Crystal; Case; Theory; Remark; Soft-mode frequency along the c axis [cm-1]; Δε_soft/ε_ion along c
rock-salt MgO supercell with 4 of its 16 Mg atoms replaced by Be; one quasi-random cell, (001) film at +2% biaxial strain, space group P1, pseudocubic axes a ≤ b; r²SCAN+rVV10; "this method missed its lab check; r2SCAN+rVV10 missed a lab check of how strain shifts anatase's soft mode"; 509; 0.07